crystal & symmetry & system & theory & result \\
\hline
tetragonal Sr$_{2}$GaTaO$_{6}$ (strontium gallium tantalate) & I4/m & temperature: 300 & hybrid DFT (HSE06) & c-axis lattice thermal conductivity at 300 K from the Boltzmann transport equation with HSE06 4.66 W/(m K) \\
monoclinic Mg$_{2}$GaPN$_{4}$ & Pc & temperature: 600, bands: hse06, carriers: electrons, doping: 19 & r2SCAN's bands fitted to HSE06's (with spin-orbit coupling) & HSE06+SOC band gap of the bands used 4.83 eV \\
kusachiite (copper bismuthate) & - & (001) facet & DFT (r2SCAN) & specific surface energy 0.47 J/m² \\
σ-Ta$_{2}$Al(110) surface & - & - & DFT (r2SCAN) & specific surface energy 2.50 J/m² \\